When Cd4ZnSe5 (space group R3m) is calculated with HSE06+D3, the calculated E<sub>g</sub>^dir is 1.63 eV, the volumetric mass density is 5.68 g/cm^3 and the energy above the convex hull of competing phases is 16 meV/atom.

We ran Boltzmann equation in r2SCAN on LuAuS<sub>2</sub> (space group P6<sub>3</sub>/mmc, No. 194) and found that its Wigner coherence term as a fraction of the total lattice thermal conductivity at 300 K (r2SCAN, Boltzmann transport) is 1.39 %, its ratio of κ<sub>L</sub> in the most conductive direction to that in the least conductive at 300 K (Boltzmann transport, r²SCAN) is 1.68, its lattice thermal conductivity along the least conductive direction at 300 K (BTE, r2SCAN) is 5.15 W/(m·K), its mean relative phonon linewidth at 300 K (BTE, r2SCAN) is 1.28 % and its average lattice thermal conductivity at 300 K (r2SCAN) is 6.3 W/(m·K).